DFT results

| Formula | Symmetry | Case | Theory | Remark | Result |
|---|---|---|---|---|---|
| titanium disilicide | Fddd | freestanding (111) thin film (t = 1.24 nm), a < b < c setting, 20 atomic layers, Si-terminated on both faces with the cut 0.28 Å above the next Si layer, ordered F adlayer of 4.4 atoms/nm² on the top face | DFT-r2SCAN | - | DOS at EF per conductor atom 0.471 states/(eV atom) |
| PtAl intermetallic | P213 | freestanding (100) thin film (t = 1.22 nm), 10 atomic layers thick, Al/Pt termination on both sides, each cut 0.92 Å above the adjacent Al/Pt layer, ordered H adsorption on the top side at a coverage of 4.2 atoms/nm² | PBEsol on rescaled r2SCAN geometries | - | DOS at EF per conductor atom 0.233 states/(eV atom) |
| niobium phosphide | I41md | suspended 1.58 nm diameter [110]-oriented nanowire, modeled as a periodic Nb29P29 cell of 58 atoms | RPBE on rescaled r2SCAN geometries | partly reconstructed from the ideal cut; functionals differ widely on its moments | g(EF), electronic density of states per atom at the Fermi level 0.554 states/(eV atom) |
| Cu | Fm-3m | randomly placed Nb atoms on Cu sites, 5.8 per 100 lattice sites | r2SCAN on PBEsol geometries | - | g(EF), electronic density of states per atom at the Fermi level 0.39 states/(eV atom) |